First-principles data

According to r2SCAN, Ba2ZnAl4Si3 (P-4m2) has a shear modulus of 39.5 GPa, a tensile modulus of 97.3 GPa, a ν of 0.23, a calculated density of 4.05 g/cm3, a modulus of hydrostatic compression of 60.2 GPa and a universal anisotropic index of 0.47.